We ran DFT-r2SCAN on a Si-on-Sb substitution (site 2 of 4) in a sheet of Sb$_{4}$Se$_{3}$Te$_{3}$ (sublattice concentration 1/8) and found that its theoretical HOMO-LUMO energy gap ΔE$_{HL}$ is 0.037 eV. We ran mBEEF on AuNiBi$_{2}$ in P-3m1 and found that its electronic density of states near the Fermi level (within about 0.4 eV) is 0.484 states/eV per atom. We ran BEEF-vdW on the (100) surface of SrGeOSe2 in P212121 (7.0 Å film) and found that its E$_{vac}$ − E$_{CBM}$ is 3.5 eV. We ran r2SCAN+rVV10 on the (001) surface of Ni2Cu in C2/c (10.1 Å film) (remark: doubtful: it includes the strain energy of another functional's geometry) and found that its surface energy is 2.2 J/m^2.